Simulation summary

At the DFT (PBEsol) level, Zn<sub>6</sub>Ta<sub>3</sub>VO<sub>16</sub> in Cm shows a modulus of rigidity (Hill average) of 41.13 GPa, a Young's modulus E in the Hill approximation of 110.2 GPa, a maximum phonon frequency at Γ (simulation cell) of 859.1 1/cm, an energy relative to the composition-weighted average of Zn<sub>3</sub>V<sub>2</sub>O<sub>8</sub> and Zn<sub>3</sub>Ta<sub>2</sub>O<sub>8</sub> in their Cmce forms of -0.302 meV atom⁻¹, a ν<sub>VRH</sub> of 0.340 and a polycrystalline longitudinal elastic wave velocity v<sub>l</sub> of 5.027 km/s.

At the PET-OMat-S (machine-learned potential) level, ordered ZnS₀.₂₅Se₀.₂₅Te₀.₅ in R3m, #160 shows a modulus of rigidity (Hill average) of 24.33 GPa, a Young's modulus E in the Hill approximation of 62.79 GPa, a stiffness matrix element C11 of 86.69 GPa, a stiffness matrix element C12 of 33.33 GPa, a stiffness matrix element C13 of 27.66 GPa and a stiffness matrix element C33 of 98.28 GPa.

According to PET-OMat-S (machine-learned potential), NaAsSe<sub>2</sub> in R-3m has a modulus of rigidity (Hill average) of 23.54 GPa, a Young's modulus E in the Hill approximation of 58.94 GPa, a stiffness matrix element C11 of 83.41 GPa, a stiffness matrix element C12 of 23.30 GPa, a stiffness matrix element C13 of 22.77 GPa and a stiffness matrix element C33 of 57.20 GPa.

At the r2SCAN meta-GGA level, Sr4SnGeO8 in C2/m shows a modulus of rigidity (Hill average) of 76.30 GPa, a Young's modulus E in the Hill approximation of 191.6 GPa, a ν<sub>VRH</sub> of 0.255, a polycrystalline longitudinal elastic wave velocity v<sub>l</sub> of 6.360 km/s and a transverse elastic wave velocity in the polycrystal of 3.646 km/s.

At the PET-OMAD-S (machine-learned potential) level, Cu4TiTe3S in Cm shows a modulus of rigidity (Hill average) of 27.86 GPa, a Young's modulus E in the Hill approximation of 73.06 GPa, a maximum phonon frequency at Γ (simulation cell) of 385.1 1/cm, an energy relative to the composition-weighted average of Cu<sub>4</sub>TiS<sub>4</sub> and Cu<sub>4</sub>TiTe<sub>4</sub> in their I-42m forms of 9.666 meV atom⁻¹, a ν<sub>VRH</sub> of 0.311 and a polycrystalline longitudinal elastic wave velocity v<sub>l</sub> of 4.048 km/s.

According to DFT (PBEsol), Cd3HgZn3Te7 in R3m has a modulus of rigidity (Hill average) of 17.08 GPa, a Young's modulus E in the Hill approximation of 45.40 GPa, a stiffness matrix element C11 of 69.41 GPa, a stiffness matrix element C12 of 31.53 GPa and a stiffness matrix element C13 of 29.27 GPa.

At the PET-OMat-S (machine-learned potential) level, Sc<sub>3</sub>Ru<sub>2</sub>Si in P4/mmm shows a modulus of rigidity (Hill average) of 58.96 GPa, a Young's modulus E in the Hill approximation of 152.8 GPa, a stiffness matrix element C11 of 200.4 GPa, a stiffness matrix element C12 of 92.75 GPa, a stiffness matrix element C13 of 84.22 GPa and a stiffness matrix element C33 of 199.9 GPa.

According to SevenNet-l3i5 (machine-learned potential), Nb<sub>2</sub>Mo<sub>2</sub>CN<sub>3</sub> in Pm has a modulus of rigidity (Hill average) of 122.0 GPa, a Young's modulus E in the Hill approximation of 324.1 GPa, a ν<sub>VRH</sub> of 0.328, a polycrystalline longitudinal elastic wave velocity v<sub>l</sub> of 7.608 km/s, a transverse elastic wave velocity in the polycrystal of 3.851 km/s and a Θ<sub>D</sub> (elastic) of 579.8 K.

According to DFT (PBEsol), Y4OS3 in Cmmm has a modulus of rigidity (Hill average) of 58.69 GPa, a Young's modulus E in the Hill approximation of 149.5 GPa, a ν<sub>VRH</sub> of 0.273, a polycrystalline longitudinal elastic wave velocity v<sub>l</sub> of 6.017 km/s, a transverse elastic wave velocity in the polycrystal of 3.360 km/s and a Θ<sub>D</sub> (elastic) of 419.8 K.

According to MACE-MPA-0 (machine-learned potential), TiTa<sub>5</sub>Pt<sub>2</sub> in P-4m2 has a modulus of rigidity (Hill average) of 99.80 GPa, a Young's modulus E in the Hill approximation of 266.2 GPa, a stiffness matrix element C11 of 438.4 GPa, a stiffness matrix element C12 of 174.2 GPa, a stiffness matrix element C13 of 188.0 GPa and a stiffness matrix element C33 of 425.3 GPa.

At the PET-MAD-S 1.6+D3(BJ) (machine-learned potential) level, LiHfIrGe in F-43m shows a modulus of rigidity (Hill average) of 57.59 GPa, a Young's modulus E in the Hill approximation of 154.2 GPa, a stiffness matrix element C11 of 198.8 GPa, a stiffness matrix element C12 of 139.6 GPa, a stiffness matrix element C44 of 89.73 GPa and a ν<sub>VRH</sub> of 0.339.

According to SevenNet-0 (machine-learned potential), LaYIn<sub>2</sub>O<sub>6</sub> in Pmn2<sub>1</sub> has a modulus of rigidity (Hill average) of 52.83 GPa, a Young's modulus E in the Hill approximation of 140.6 GPa, a maximum phonon frequency at Γ (simulation cell) of 571.7 1/cm, an energy relative to the composition-weighted average of LaInO<sub>3</sub> and YInO<sub>3</sub> in their Pnma forms of 3.666 meV atom⁻¹, a ν<sub>VRH</sub> of 0.331 and a polycrystalline longitudinal elastic wave velocity v<sub>l</sub> of 5.631 km/s.

At the PET-OMAD-S+D3(BJ) (machine-learned potential) level, In<sub>2</sub>Ga<sub>2</sub>AlP<sub>5</sub> in Imm2 shows a modulus of rigidity (Hill average) of 37.06 GPa, a Young's modulus E in the Hill approximation of 96.02 GPa, a ν<sub>VRH</sub> of 0.295, a theoretical Vickers hardness (H<sub>v</sub>, empirical model) of 5.596 GPa, a polycrystalline longitudinal elastic wave velocity v<sub>l</sub> of 5.484 km/s and a transverse elastic wave velocity in the polycrystal of 2.955 km/s.

According to SevenNet-0 (machine-learned potential), BaZn<sub>2</sub>AlSn in I4mm (remark: doubtful: it relaxed to a cell whose proportions differ from the given one's by over 8%) has a modulus of rigidity (Hill average) of 10.28 GPa, a Young's modulus E in the Hill approximation of 28.32 GPa, a stiffness matrix element C11 of 52.61 GPa, a stiffness matrix element C12 of 25.59 GPa, a stiffness matrix element C13 of 32.78 GPa and a stiffness matrix element C33 of 60.63 GPa.

At the PET-OMAD-S (machine-learned potential) level, CsCdBiCl<sub>6</sub> in P312 shows a modulus of rigidity (Hill average) of 4.63 GPa, a Young's modulus E in the Hill approximation of 12.42 GPa, a stiffness matrix element C11 of 25.24 GPa, a stiffness matrix element C12 of 14.35 GPa, a stiffness matrix element C13 of 9.89 GPa and a stiffness matrix element C33 of 11.90 GPa.

At the PET-OMat-S (machine-learned potential) level, Li<sub>2</sub>Ni<sub>4</sub>AsP<sub>3</sub> in Amm2 shows a modulus of rigidity (Hill average) of 33.34 GPa, a Young's modulus E in the Hill approximation of 91.05 GPa, a maximum phonon frequency at Γ (simulation cell) of 452.6 1/cm, an energy relative to the composition-weighted average of LiNi<sub>2</sub>P<sub>2</sub> and LiNi<sub>2</sub>As<sub>2</sub> in their I4/mmm forms of 6.285 meV atom⁻¹, a ν<sub>VRH</sub> of 0.366 and a polycrystalline longitudinal elastic wave velocity v<sub>l</sub> of 5.569 km/s.